Computed values

Crystal	Symmetry	Theory	Result
KGaSe2	C2/c	r2SCAN+rVV10	mean Bader effective charge QB of K 0.83 e; mean Bader effective charge QB of Ga 1.09 e; mean Bader effective charge QB of Se -0.96 e
TaAl10	Fd-3m	DFT (r2SCAN)	mean Bader effective charge QB of Ta -3.25 e; mean Bader effective charge QB of Al 0.32 e
ScZrGe	I4/mmm	DFT (r2SCAN)	mean Bader effective charge QB of Sc 1.14 e; mean Bader effective charge QB of Zr 1.02 e; mean Bader effective charge QB of Ge -2.16 e
InSbSe	Cm	r2SCAN+rVV10	mean Bader effective charge QB of In 0.84 e; mean Bader effective charge QB of Sb -0.05 e; mean Bader effective charge QB of Se -0.79 e
YNiGaAl3	Cmcm	DFT (r2SCAN)	mean Bader effective charge QB of Y 1.53 e; mean Bader effective charge QB of Ni -3.04 e; mean Bader effective charge QB of Ga -0.71 e; mean Bader effective charge QB of Al 0.74 e
Sc4P3	I-43d	DFT (r2SCAN)	mean Bader effective charge QB of Sc 1.51 e; mean Bader effective charge QB of P -2.01 e
Hf2Ru5B4	Pbam	DFT (r2SCAN)	mean Bader effective charge QB of Hf 1.71 e; mean Bader effective charge QB of Ru -0.40 e; mean Bader effective charge QB of B -0.35 e
Y4SnN3	P63/mmc	DFT (r2SCAN)	mean Bader effective charge QB of Y 1.81 e; mean Bader effective charge QB of Sn -1.21 e; mean Bader effective charge QB of N -2.00 e
AgSiTeO6	C2/c	DFT (r2SCAN)	mean Bader effective charge QB of Ag 1.16 e; mean Bader effective charge QB of Si 3.32 e; mean Bader effective charge QB of Te 3.44 e; mean Bader effective charge QB of O -1.32 e
Fe2(O2)F5	Imma	r2SCAN+U	mean Bader effective charge QB of Fe 1.98 e; mean Bader effective charge QB of O -0.12 e; mean Bader effective charge QB of F -0.74 e
Ca4IrGa3	Pmm2	DFT (r2SCAN)	mean Bader effective charge QB of Ca 1.34 e; mean Bader effective charge QB of Ir -2.01 e; mean Bader effective charge QB of Ga -1.11 e
IrSe2Br12	C2/m	r2SCAN+rVV10	mean Bader effective charge QB of Ir 0.83 e; mean Bader effective charge QB of Se 0.84 e; mean Bader effective charge QB of Br -0.21 e
ScPd4Au	Cmmm	DFT (r2SCAN)	mean Bader effective charge QB of Sc 1.69 e; mean Bader effective charge QB of Pd -0.27 e; mean Bader effective charge QB of Au -0.60 e
PaRu2Au	P4/mmm	DFT (r2SCAN)	mean Bader effective charge QB of Pa 1.54 e; mean Bader effective charge QB of Ru -0.37 e; mean Bader effective charge QB of Au -0.80 e
HfRh2Pt	P4/mmm	DFT (r2SCAN)	mean Bader effective charge QB of Hf 1.85 e; mean Bader effective charge QB of Rh -0.47 e; mean Bader effective charge QB of Pt -0.91 e
CeAg2UO2Se2	P4mm	DFT (r2SCAN)	mean Bader effective charge QB of Ag 0.23 e; mean Bader effective charge QB of Ce 2.00 e; mean Bader effective charge QB of U 2.15 e; mean Bader effective charge QB of O -1.34 e; mean Bader effective charge QB of Se -0.97 e
ZrPdAl	P63/mmc	DFT (r2SCAN)	mean Bader effective charge QB of Zr 1.22 e; mean Bader effective charge QB of Pd -2.05 e; mean Bader effective charge QB of Al 0.83 e
TiVC2	P63/mmc	DFT (r2SCAN)	mean Bader effective charge QB of Ti 1.77 e; mean Bader effective charge QB of V 1.55 e; mean Bader effective charge QB of C -1.66 e
Pd3Pt6Ag	P-3m1	DFT (r2SCAN)	mean Bader effective charge QB of Pd 0.11 e; mean Bader effective charge QB of Pt -0.09 e; mean Bader effective charge QB of Ag 0.22 e
Nb4Co5Sb5	I-4	DFT (r2SCAN)	mean Bader effective charge QB of Nb 1.18 e; mean Bader effective charge QB of Co -0.71 e; mean Bader effective charge QB of Sb -0.24 e
C6H14Cl6N2Pt	R-3m	r2SCAN+rVV10	mean Bader effective charge QB of N -1.07 e; mean Bader effective charge QB of H 0.16 e; mean Bader effective charge QB of Pt 1.08 e; mean Bader effective charge QB of C 0.26 e; mean Bader effective charge QB of Cl -0.46 e
Sr2Al3Sn	R-3m	DFT (r2SCAN)	mean Bader effective charge QB of Sr 1.24 e; mean Bader effective charge QB of Al -0.35 e; mean Bader effective charge QB of Sn -1.44 e
Ca2Pt3AgGe4	P-4m2	DFT (r2SCAN)	mean Bader effective charge QB of Ca 1.45 e; mean Bader effective charge QB of Pt -1.20 e; mean Bader effective charge QB of Ag -0.22 e; mean Bader effective charge QB of Ge 0.23 e
La2MgMoO6	P21/c	r2SCAN+U	mean Bader effective charge QB of La 2.14 e; mean Bader effective charge QB of Mg 1.76 e; mean Bader effective charge QB of Mo 2.30 e; mean Bader effective charge QB of O -1.39 e